DFT results

layered Ruddlesden-Popper perovskite Sr3Ti2O7, (001) film at -3% biaxial strain, space group Ccce
functional: GGA-PBEsol
remark: not checked against measurements
calculated band gap: 2.31 eV

polar Pca2₁ phase of HfO2 with 18.8 cat.% Dy and compensating vacancies on 4.69% of O sites, stress-free, Hf26Dy6O61 SQS supercell, one configuration
functional: HSE
remark: not checked against measurements; the polar phase is strongly distorted; 4f levels left out
calculated band gap (counting any defect levels): 5.52 eV

tetragonal (P42/nmc) HfO2 doped with 37.5 at.% Ce (cation basis), stress-free, Hf20Ce12O64 SQS supercell, one configuration
functional: HSE
remark: not checked against measurements; the tetragonal cell is distorted, and is tetragonal only on average
calculated band gap (counting any defect levels): 3.87 eV

polar orthorhombic (space group No. 29) Hf0.5Zr0.5O2 with Ge on 6.25% of cation sites and uncompensated V_O on 1.56% of the O sublattice, stress-free boundary conditions, one quasirandom Hf15Zr15Ge2O63 simulation cell, whole-cell polarization switching that swaps polar and spacer layers
functional: HSE06 on r2SCAN+rVV10 geometries
remark: another path to the same state is lower
calculated band gap (at the transition state): 3.70 eV

polar Pca2₁ phase of Hf0.5Zr0.5O2 with 6.25 cat.% Gd and compensating vacancies on 1.56% of O sites, (001) epitaxial film, -2% biaxial strain, alloy modeled by one Hf15Zr15Gd2O63 SQS, polarization reversal of 32 formula units along the lowest path found without constraints
functional: HSE06 on r2SCAN+rVV10 geometries
remark: 4f levels left out
calculated band gap (at the transition state): 5.13 eV

layered hexagonal phase of AlN with a boron cation fraction of 4.17%, constrained to stay flat, in-plane lattice fixed to that of wurtzite (0001) at +1% biaxial strain, one Al46B2N48 special quasirandom structure
functional: LDA
remark: the same calculation in HSE06 missed its lab check
calculated band gap (counting any defect levels): 3.53 eV

the 180° domain wall on (11-20) in wurtzite BeO, the armchair inversion boundary, at +4% biaxial strain across the polar axis
functional: r2SCAN+rVV10
remark: not checked against measurements; small changes of the gap are unreliable
calculated band gap (of a single domain, on the supercell's k-mesh): 7.67 eV
calculated band gap (with the walls, on the supercell's k-mesh): 7.57 eV
valence-band offset relative to a single domain: 0.06 eV
Ec − Ec(single domain): -0.04 eV

Al:ZrO2 in the antipolar Pbca phase, 6.25 cation% Al, with compensating V_O on 1.56% of O sites, epitaxially strained to the (001) plane of the polar phase at -1% biaxial strain, in its own lowest-energy orientation, single Zr30Al2O63 SQS
functional: HSE06 on r2SCAN+rVV10 geometries
remark: not checked against measurements
calculated band gap (counting any defect levels): 5.32 eV

rutile phase of TiO2, P1 phase, (101) film, 50% of the mismatch to WO2 accommodated by strain
functional: DD-PBE0 on r2SCAN+rVV10 geometries
remark: not checked against measurements; its symmetry isn't settled
calculated band gap: 3.16 eV

zb-Al0.67Sc0.33N:Gd with Gd on 8.33% of cation sites, stress-free, Al28Sc16Gd4N48 SQS supercell, one configuration
functional: HSE06 on r2SCAN+rVV10 geometries
remark: this method missed its lab check; 4f levels left out
calculated band gap (counting any defect levels): 3.62 eV

polar orthorhombic (Pca21) ZrO2 with Ce on 9.38% of the cation sites, stress-free, one quasi-random Zr29Ce3O64 cell
functional: r2SCAN+rVV10
remark: not checked against measurements
calculated band gap (counting any defect levels): 2.34 eV

Hf0.5Zr0.5O2:Si (6.25 cat%) in the monoclinic P21/c phase, epitaxially strained to the (001) plane of the polar phase at -3% biaxial strain, in its own lowest-energy orientation, single Hf15Zr15Si2O64 SQS
functional: r2SCAN+rVV10
remark: not checked against measurements; the monoclinic phase is strongly distorted
calculated band gap (counting any defect levels): 4.62 eV